Computed values

Compound  Theory  Remark  Minimum adatom–Cu distance at the TS of the lowest-barrier hop [Å]  Δz from the clean surface's topmost atom, at the saddle point of the hop with the lowest activation energy [Å]  Atoms-in-molecules (AIM) charge at the saddle point of the minimum-barrier hop [e]  Absolute Hirshfeld spin moment of the adatom at the saddle point of the easiest hop [μ_B]
a single Co adatom on Cu(100) with Cr in a quarter of its top layer  DFT (PBEsol)  the added element's arrangement is assumed  2.24  1.49  0.00  1.92